Computed values

With r2SCAN meta-GGA, we obtain for AuCoTa₂ (No. 99) a C11 of 274 GPa, a C12 of 183 GPa, a C13 of 196 GPa, a C33 of 253 GPa, a C44 of 116 GPa and a C66 of 128 GPa.
Calculations on Bi₄Ca₁₂PN₃ (No. 229) with r2SCAN+rVV10 yield a C11 of 124 GPa, a C12 of 20.2 GPa and a C44 of 41.9 GPa.